First-principles data

Ti segregated at the Σ3 (111)[1-10] symmetric tilt grain boundary in fcc Ir, 1 solute atom per 0.77 nm²; DFT-r2SCAN (remark: not checked against measurements); free-surface segregation energy from a substitutional site in bulk Ir (negative if bound) (solute at its most stable site on either fracture surface): -0.49 eV